Simulation summary

Crystal & Space group & Method & Lowest Γ-point phonon frequency excluding acoustic modes (imaginary reported as negative) [cm^-1] \\
\hline
Au$_{2}$CuInSb & No. 156 & PET-OMAD-S (machine-learned potential) & 43.47 \\